transition-state theory on optB88-vdW//r2SCAN+rVV10 run on a-Al2O3 slab with 7.2 surface OH per nm², reaction O-H* + GeH4 → O-GeH3* + H2, at a gas pressure of 10 Pa, in a 1.11 nm² simulation cell (remark: r2SCAN+rVV10 missed its lab check on sticking probabilities; a higher saddle may lie on the way; a lower path may exist; one patch of a glass that a learned potential made; other bonds change too; the slab has a lower form) finished: log10(k_−1/s⁻¹) for the reverse step at 250 °C = -6.0, log10 of the reaction probability per surface collision at 250 °C = -15.8
transition-state theory on optB88-vdW//r2SCAN+rVV10 run on bare Ru(0001), reaction Ru(EtCp)2 → C14H17Ru* + H* (by C-H scission; Ru(EtCp)2 = bis(ethylcyclopentadienyl)ruthenium) at a full inhibitor layer of (dimethylamino)trimethylsilane (bound by SiMe3(NMe2) → SiC5H14N* + ½ H2; 1.9 per nm²), less one molecule per cell,, 1.57 nm² cell, gas at 10 Pa (remark: not checked against measurements; an unconfirmed saddle; with estimated vibrations) finished: log10(k_−1/s⁻¹) for the reverse step at 250 °C = 9.8, log10 of the reaction probability per surface collision at 250 °C = 0.0
transition-state theory on optB88-vdW//r2SCAN+rVV10 run on bare TiN(100), reaction MoCl5 → MoCl4* + Cl* at a full inhibitor layer of butanethiol (bound by BuSH → C4H9S* + ½ H2; 5.6 per nm²), 1.78 nm² cell, gas at 10 Pa (remark: not checked against measurements; from a constrained structure, not a true saddle; other bonds change too; the inhibitors move aside, over an unknown barrier; the reference layer relaxed to a lower form; the top may be a constrained point on the way into the layer; with estimated vibrations) finished: log10(k_−1/s⁻¹) for the reverse step at 400 °C = 0.3
transition-state theory on r2SCAN+rVV10 run on a-HfO2 slab with 6.7 surface OH per nm², reaction [C4H10O3P]H* + Hf(MeCp)2Me(OMe) → [C4H10O3P]Hf(MeCp)2(OMe)* + CH4 (Hf(MeCp)2Me(OMe) = methoxo(methyl)bis(methylcyclopentadienyl)hafnium) at a full inhibitor layer of butylphosphonic acid (bound by BuPO3H2 + OH* → PC4H10O3* + H2O; 3.3 per nm²), at a gas pressure of 10 Pa, in a 1.19 nm² simulation cell (remark: not checked against measurements; one patch of a glass that a learned potential made; other bonds change too; with estimated vibrations) finished: log10(k_−1/s⁻¹) for the reverse step at 250 °C = 2.7
transition-state theory on ωB97M-V//r2SCAN+rVV10 run on a-SiO2 slab with 4.1 surface OH per nm², reaction O-H* + RuO4 → O-RuO3(OH)* at a full inhibitor layer of CF3COOH (bound by CF3COOH + OH* → C2O2F3* + H2O; 3.4 per nm²), less one molecule per cell,, at a gas pressure of 10 Pa, in a 1.45 nm² simulation cell (remark: not checked against measurements; its electronic state is in doubt; one patch of a glass that a learned potential made; the slab has a lower form; with estimated vibrations) finished: log10(k_−1/s⁻¹) for the reverse step at 250 °C = 10.7
transition-state theory on optB88-vdW//r2SCAN+rVV10 run on clean Mo(110) surface, reaction MoO2Cl2 → MoO2Cl2* (between the inhibitors) at a full inhibitor layer of butanal (bound by butanal → C4H7O* + ½ H2; 5.9 per nm²), at a gas pressure of 10 Pa, in a 1.54 nm² simulation cell (remark: not checked against measurements; from a constrained structure, not a true saddle; other bonds change too; the top may be a constrained point on the way into the layer; with estimated vibrations) finished: log10(k_−1/s⁻¹) for the reverse step at 400 °C = -0.3
transition-state theory on rev-vdW-DF2//r2SCAN+rVV10 run on bare W(110), reaction Mo(CO)6 → Mo(CO)5* + CO* at a full inhibitor layer of butyltrihydroxysilane (bound by Si(nBu)(OH)3 → SiC4H11O3* + ½ H2; 5.4 per nm²), less one molecule per cell,, 1.48 nm² cell, gas at 10 Pa (remark: not checked against measurements; from a constrained structure, not a true saddle; other bonds change too; the inhibitors move aside, over an unknown barrier; the reference layer relaxed to a lower form; with estimated vibrations) finished: log10(k_−1/s⁻¹) for the reverse step at 250 °C = 6.2
transition-state theory on rev-vdW-DF2//r2SCAN+rVV10 run on bare Cu(111), reaction Hf(OiPr)4 → Hf(OiPr)3* + OiPr* (Hf(OiPr)4 = tetraisopropoxohafnium) at a full inhibitor layer of acetylacetone (enol) (bound by Hacac → C5H7O2* + ½ H2; 2.7 per nm²), less one molecule per cell,, 1.48 nm² cell, gas at 10 Pa (remark: not checked against measurements; a product has no bond to the surface, and might desorb; from a constrained structure, not a true saddle; the inhibitors move aside, over an unknown barrier; with estimated vibrations) finished: log10(k_−1/s⁻¹) for the reverse step at 250 °C = -3.8